Calculated properties

Formula & Space group & Case & Theory & Remark & Result \\
\hline
PtAl2 & Fm-3m & fluorite-type structure, in biaxial tension in (111), equal strains in the plane, free along its normal & GGA-PBEsol & past the first instability in r2SCAN & in-plane Cauchy stress (σ$_1$ + σ$_2$)/2 under 8% biaxial strain 14.3 GPa; in-plane Cauchy stress (σ$_1$ + σ$_2$)/2 under 10% biaxial strain 17.1 GPa; in-plane Cauchy stress (σ$_1$ + σ$_2$)/2 under 12% biaxial strain 19.4 GPa; in-plane Cauchy stress (σ$_1$ + σ$_2$)/2 under 14% biaxial strain 21.2 GPa; in-plane Cauchy stress (σ$_1$ + σ$_2$)/2 under 16% biaxial strain 22.4 GPa; in-plane Cauchy stress (σ$_1$ + σ$_2$)/2 under 18% biaxial strain 23.1 GPa \\
clean ($\bar{1}$11) face of HfO$_2$ in the monoclinic phase & - & F atom (bonded to Cl, and to Hf of the surface; F-Cl 1.85 Å, F-surface Hf 2.29 Å) of intact adsorbed ClF3, coverage 0.76 per nm² & r2SCAN on r2SCAN+rVV10 geometries & at best metastable, as a reacted form is lower & initial-state Bader charge of F (no core hole) -0.52 e \\
amorphous ternary oxide containing indium and gallium in a mole ratio of 1 to 5 & - & O atom (bonded to 1 In and 2 Ga; 3.34 Å from the defect) at an O vacancy (charge +2; the missing O was bonded to 3 Ga; nearest metals Ga at 1.9 Å, Ga at 2.2 Å, Ga at 2.8 Å, Ga at 3.0 Å and Ga at 3.3 Å) & r²SCAN & not checked against measurements; a learned potential made the glass; includes a lasting rearrangement of the glass; without the cell's charged background, about 0.2 eV higher per unit of positive charge; with the core hole its sign may differ & O 1s binding energy shift in the initial-state approximation, relative to the O mean in the pristine film -0.06 eV; defect-induced initial-state shift in the O 1s binding energy of the same atom -0.17 eV \\
Ge$_4$Se$_3$S & P$\bar{1}$, No. 2 & bismuth-on-selenium substitution (Bi$_{Se}$), an ordered alloy, on the 2i site with 3 Ge neighbours at a mean 2.57 Å, with the pure elements as reservoirs & HSE & not checked against measurements & energy of defect formation with the Fermi level at the gap centre 1.75 eV; equilibrium charge state for a mid-gap Fermi level -1 e; ΔE$_f$(q = +1) with the Fermi energy at the VBM 1.74 eV; ΔE$_f$(q = 0) with the Fermi energy at the VBM 2.01 eV; ΔE$_f$(q = -1) with the Fermi energy at the VBM 2.48 eV \\
acid hydrolysis of the Ge–O bond in Ge(OH)$_3$-OSiH$_3$ (a cluster model of SiGe oxide) with aqueous H$_3$O⁺ & - & no further explicit waters, etchant at 1 mol/L, associative path & ωB97M-V/SMD//B3LYP-D4 & this method missed its lab check; the vibrations don't confirm a saddle; with so few waters the separated reactants lie too high, so the etchant seems too reactive & electronic energy of the second transition state (Ge–O bond breaking) with respect to the isolated reactants 1.3 kJ/mol \\
cubic zinc(II) sulfide & - & sulfur vacancy (V$_{S}$), net spin 0 μB at charge +2 and 1 μB at charge +1 & r2SCAN + one-dimensional multiphonon theory with HSE06 coupling & one charge is never the lowest (negative U); other routes probably dominate; such values missed their lab check badly, and real capture can be far faster & direct MPE hole capture cross section at 300 K (initial charge +1) 1.7e-22 cm² \\
cubic Y2O3 & Ia-3 & Ti on Y's site, charge +2, spin 1/2, on the Y site with 6 O at a mean 2.28 Å, about C1 symmetry, nucleus: O with 1 Ti at 1.96 Å and 3 Y at 2.39 to 2.53 Å, 2.94 Å from the atom with the most spin & PBEsol on HSE06 geometries & - & isotropic hyperfine parameter a for ¹⁷O -2.51 MHz; ¹⁷O anisotropic HFCC A$_{aniso}$ (A∥ = A$_{iso}$ + 2A_aniso) -8.85 MHz; e²qQ/h for ¹⁷O -0.63 MHz; atomic spin population (Voronoi partitioning) 0.058 electrons \\
β-Si$_3$N$_4$(0001) surface terminated with 6.0 NH$_2$ and 6.0 NH per nm² & - & band of the scissor of NH2 bonded to Si (2 modes per cell) at the reacting site after the step N-H* + Si(nPr)(OMe)3 → N-Si(nPr)(OMe)2* + MeOH, 1.5 nm² cell & r2SCAN+rVV10 & such values missed their lab check in r2SCAN+rVV10; the product may have lower forms & ν̃_harm of the band's lowest-wavenumber component 1524 cm-1; harmonic wavenumber of the highest mode in the band 1530 cm-1 \\
an O vacancy with added N near the interface of amorphous ZrO2 on amorphous SiO2 & - & 1.2 Å into the amorphous ZrO2 from interface 1 & TASK & one site in one model; a metastable level in HSE06; the defect moves or rebonds away from this site; includes a wider rearrangement of the stack; an unsure charge correction; the same calculation in HSE06 missed its lab check & (+4/+3) charge transition level above the a-ZrO$_2$ VBM 2.78 eV; (+3/+2) charge transition level above the a-ZrO$_2$ VBM 1.11 eV \\
amorphous multicomponent oxide with In, Ga and Zn cations in a mole ratio of 1:4:1 & - & In atom (bonded to 5 O; 2.41 Å from the defect) at interstitial H (charge -1; as a hydroxyl; nearest metals Ga at 2.4 Å, In at 2.4 Å, Ga at 2.5 Å, Zn at 2.6 Å and Ga at 2.7 Å) & r²SCAN & not checked against measurements; a learned potential made the glass; metals trap two of the electrons, and in HSE06 such forms are almost never as stable as charge +1; without the cell's charged background, about 0.2 eV higher per unit of positive charge; with the core hole its sign may differ & In 1s binding energy shift in the initial-state approximation, relative to the In mean in the pristine film -0.28 eV; defect-induced initial-state shift in the In 1s binding energy of the same atom 0.07 eV \\
InAl$_3$As$_4$ & P$\bar{4}$3m, No. 215 & copper-on-indium substitution (Cu$_{In}$), an ordered alloy & HSE & - & nearest-neighbour Cu–As distance, charge state 0 2.39 angstrom; displacement of Cu from the lattice site in charge state 0 0.08 angstrom; nearest-neighbour Cu–As distance, charge state -1 2.41 angstrom; displacement of Cu from the lattice site in charge state -1 0.01 angstrom; nearest-neighbour Cu–As distance, charge state -2 2.40 angstrom; displacement of Cu from the lattice site in charge state -2 0.00 angstrom \\
Si$_{0.5}$Ge$_{0.5}$(100) with coadsorbed OH (on every dimer Si) and H (on every dimer Ge) in an alternating-side pattern along the row & - & etch step (*Ge)2(*GeH)Si(OH) + HF(g) + H2O(g) → (*Ge)(*GeH)SiF(OH) + *GeH + H2O(g) (HF breaking the Si-Ge back bond, with H2O as the proton's relay), at the Si that starts bonded to O at 1.66, Ge at 2.39, Ge at 2.39 and Ge at 2.46 Å, whose 2.39 Å bond breaks, 1.22 nm² cell & r2SCAN+rVV10 & this method missed its lab check on barriers; a lower path may exist; one random arrangement of the alloy & activation energy from the adsorbed state 1.58 eV; barrier height relative to the separated reactants 0.26 eV; reverse activation energy relative to the adsorbed products 1.60 eV \\
reaction Al(CH$_3$)$_3$* → Al(CH$_3$)$_2$* + CH$_3$* on Al/Ni-terminated NiAl(110) precovered with 2.4 acac per nm² & - & 1.64 nm² cell, acac: acetylacetonate & RPBE//rev-vdW-DF2 & this method puts whole depositions too far uphill & energy of reaction with all species adsorbed separately -0.68 eV \\
gas-phase dissociative ionization e⁻ + RhCp(vtms) → RhCp + SiMe3(vinyl)⁺ + 2 e⁻ & - & vtms: vinyltrimethylsilane & B2GP-PLYP-D3(BJ)//ωB97X-D3(BJ) & not checked against measurements & 0 K thermochemical threshold energy 11.84 eV \\
orthorhombic antipolar polymorph of Hf$_{0.5}$Zr$_{0.5}$O$_2$ with Pbca symmetry & - & clamped to the polar phase's (101) plane at -2% biaxial strain, in its own lowest orientation, one quasi-random Hf16Zr16O64 cell & r2SCAN+rVV10 & - & mean atomic charge of Hf from Bader analysis 2.73 e; mean atomic charge of Zr from Bader analysis 2.69 e; mean atomic charge of O from Bader analysis -1.35 e \\
H at the Σ5 symmetric tilt GB in bcc W with boundary plane (210) and tilt axis [001] & - & interstitial, 1.11 solute atoms per nm² & PBEsol + Landauer transport & the same calculation in r2SCAN missed its lab check on pure metals' clean boundaries; may not be converged & solute-induced increase in specific grain boundary resistance 0.010 fΩ m²; Sharvin-corrected specific resistance 1.34 fΩ m²; electron reflection coefficient R (mean) 55.6 %; Landauer–Büttiker conductance per unit area 0.4148 ×10¹⁵ S/m² \\